Computed values

| formula | symmetry | functional | result |
|---|---|---|---|
| C₁₂H₁₂N₂O₈U | P1̄ | r2SCAN+rVV10 | mean Bader charge (N) -1.32 e; mean Bader charge (H) 0.28 e; mean Bader charge (U) 3.09 e; mean Bader charge (C) 0.46 e; mean Bader charge (O) -1.16 e |
| Ti3VMo4 | Immm | r2SCAN | mean Bader charge (Ti) 0.97 e; mean Bader charge (V) 0.38 e; mean Bader charge (Mo) -0.82 e |